Calculated properties

When a film of hexagonal La(0001) on cubic ScPt3(111), lattice match 2 is calculated with r2SCAN+rVV10, the work of separation (WoS) is 3.37 J m⁻², the minimum distance across the interface d_min is 2.70 angstrom and the work function difference (La minus ScPt3) is -1.56 eV.
When a film of cubic LiCl(100) on cubic YN(100), lattice match 2 is calculated with r2SCAN+rVV10, the work of separation (WoS) is 0.310 J m⁻², the minimum distance across the interface d_min is 3.20 angstrom and the interface dipole potential is -0.0931 eV.
When a film of cubic KMgF3(110) on orthorhombic La2TiO5(001) is calculated with r2SCAN+rVV10, the work of separation (WoS) is 1.07 J m⁻², the minimum distance across the interface d_min is 2.04 angstrom and the interface dipole potential is 1.16 eV.
When a film of hexagonal AuSn(10-11) on trirutile ZnSb2O6(100) is calculated with r2SCAN+rVV10 (remark: this method failed a lab check: work of separation), the work of separation (WoS) is 1.37 J m⁻².